Computed values

[the RPA on a second structure type (on r2SCAN's orbitals)] RbScSe2 (space group R-3m, #166): RPA relative energy of the chalcopyrite phase = 195 meV per atom, magnitude of the RPA energy difference from the chalcopyrite phase = 195 meV per atom